Computed values

Within DFT (r2SCAN), PdSn4 (space group Ccce, No. 68) ((001) plane strained biaxially by +3%) is found to have a longest Sn bond length in the first coordination shell of 2.844 Å and a (001) out-of-plane strain of -3.463 %.
MnGeN2 (space group R-3m) was studied in DFT-PBEsol (remark: not the ground state), where its electronic DOS in a window of about ±0.4 eV centered on the Fermi energy equals 0.522 states/eV per atom and its maximum local spin moment equals 2.388 μB. Experiment gives MnGeN2 (phase not stated) an ordered moment of 4.8 μB (for Mn, 4.2 K).
CuSnBiSb (space group Pm, No. 6) was studied in MACE-MPA-0 (machine-learned potential) (remark: without LO-TO splitting), where its top zone-centre optical mode equals 190 1/cm.
Within hybrid DFT (HSE06), CdPb4S5 (space group I4/mmm, No. 139) (ε_[100] = -2%, uniaxial) is found to have a lattice parameter c of 29.39 Å, a crystallographic density Dx of 7.173 g/cm^3, an average nearest-neighbor distance of 2.731 Å, a shortest bond length from S to its first coordination sphere of 2.603 Å, a longest S bond length in the first coordination shell of 3.293 Å and an average transverse strain of 0.582 %.